According to HSE06 hybrid DFT, W substituting for Nb in VNbO4 in I41md (16.7% W) has a net spin magnetic moment per cell of 13 Bohr magnetons and a max. atomic spin moment ms of 1.644 Bohr magnetons.
According to DFT (PBEsol), the (110) facet of argutite (germanium dioxide) (15.7 Å thick) has an E_surf of 1.06 J/m2.